Simulation summary

Task: estimate the r2SCAN result for missing O atom near the interface of amorphous SiO2 with amorphous InGaZnO4, atomistic model 2 (3.2 Å from interface 1 on the amorphous InGaZnO4 side) (remark: one site in one model; one charge is only metastable; the glass itself may hold the carrier; the defect moves or rebonds away from this site; a lower state of another sort isn't counted; an unsure charge correction; a lower structure may be missing; the same calculation in HSE06 missed its lab check).
Answer: transition level above valence band of amorphous InGaZnO4 (+2/0) 1.98 eV

Q: What does r2SCAN give for Cu_Ga near the a-Al2O3/a-InGaZnO4 interface (within a-InGaZnO4, 0.5 Å beyond interface 2, first shell of 5 O) (remark: one site in one model; the glass itself may hold the carrier)?
A: The transition level above valence band of amorphous InGaZnO4 (0/-1) is 1.03 eV.

Task: estimate the HSE06 result for Zn_Hf near the a-HfO2/a-InGaZnO4 interface (within a-HfO2, 0.5 Å beyond interface 2, first shell of 8 O) (remark: one site in one model; a metastable level; includes a wider rearrangement of the stack; involves a charge at which the stack's own anions bond to each other; not converged with the cell's size; this method missed its lab check).
Answer: transition level above valence band of amorphous InGaZnO4 (+2/+1) 1.54 eV, transition level below conduction band of amorphous InGaZnO4 (+2/+1) 1.08 eV, transition level above valence band of amorphous HfO2 (+2/+1) 1.03 eV, transition level below conduction band of amorphous HfO2 (+2/+1) 4.53 eV, transition level above valence band of amorphous InGaZnO4 (+1/0) 1.29 eV and transition level below conduction band of amorphous InGaZnO4 (+1/0) 1.33 eV